r2SCAN+rVV10 run on ferroelectric o-phase (Pca21) Hf₀.₅Zr₀.₅O₂ (001) layer between two grounded Ti-terminated TiN (111) contacts, 8 cation planes thick, ordered alloy, rock-salt TiN strained to fit the film, abrupt single-domain model, polarization counted from cubic fluorite, with Al in place of the metal of the electrode's first plane at its top interface, polarized toward the top interface, at the interface that the polarization points away from (remark: not checked against measurements; the film became distorted at an interface) finished: surface density of contacts between the film's Hf and the electrode's Ti = 12.6 per nm², d_min(Hf_film–Ti_electrode) = 2.93 Å, average Hf(film)–Ti(electrode) bond length = 3.39 Å